Simulation summary

At the PW91 level, HfNbSi₂C₄ [P3m1] (superlattice period 1 + 1) shows a density of states within about 0.4 eV of the Fermi level of 0.298 states/eV per atom. According to r2SCAN, AlGaNAs [P3m1] has a density of states within about 0.4 eV of the Fermi level of 0.086 states/eV per atom. At the PBE level, HfZrAlAsTe₂ [P4̄m2] (superlattice period 2 + 2) shows a density of states within about 0.4 eV of the Fermi level of 0.251 states/eV per atom. At the MS2 level, SbAlNAs [P3m1] (remark: doubtful) shows a density of states within about 0.4 eV of the Fermi level of 0.132 states/eV per atom.